Simulation summary

crystal, symmetry, case, functional, remark, result
beta-gallium oxide, -, "Mg_Ga-V_Ga associate, on the Ga site with 4 O neighbours at a mean 1.84 Å and the Ga site with 4 O neighbours at a mean 1.84 Å, net spin 2 μB at charge +2 and 1 μB at charge +1", HSE06, "the same atoms are lower as another defect; from an extrapolated curve; such barriers missed their lab check, and real ones can be far lower", "classical electron-capture energy barrier from the crossing of the configuration-coordinate curves, initial charge +2 0.83 eV; ΔEb for e⁻ capture (Marcus), initial charge state +2 1.01 eV"
monoclinic HfO2, P21/c, "C on O's site next to La on Hf's site, on the O site with 3 Hf neighbours at a mean 2.08 Å, net spin 1 μB at charge +2 and 2 μB at charge +1, in a metastable form at charge +2", DD-r2SCAN, "it has rearranged away from the named sites; one charge is never the lowest (negative U); the host also self-traps holes; from an extrapolated curve; such barriers missed their lab check, and real ones can be far lower", classical hole capture barrier at charge +1 from the configuration coordinate diagram 0.45 eV
4H-silicon carbide, -, "Ti_Si-Hᵢ associate, on the quasi-cubic site of Si, net spin 0 μB at charge +1 and 1 μB at charge 0", HSE06, "one charge is never the lowest (negative U); from an extrapolated curve; such barriers missed their lab check, and real ones can be far lower", "classical electron-capture energy barrier from the crossing of the configuration-coordinate curves, initial charge +1 0.16 eV"
α-alumina, -, "Moᵢ defect, net spin 3 μB at charge +3 and 2 μB at charge +2", DD-r2SCAN, "the same atoms are lower as another defect; such barriers missed their lab check, and real ones can be far lower", classical hole capture barrier at charge +2 from the configuration coordinate diagram 1.34 eV; Marcus activation energy for hole capture by the defect in charge state +2 1.14 eV
c-silicon, -, "Bi_Si-Siᵢ associate, net spin 0 μB at charge +3 and 1 μB at charge +2", r2SCAN, "one charge is never the lowest (negative U); the pair isn't bound at some charges; the carrier changes its orbital on the way; such barriers missed their lab check, and real ones can be far lower", classical hole capture barrier at charge +2 from the configuration coordinate diagram 0.05 eV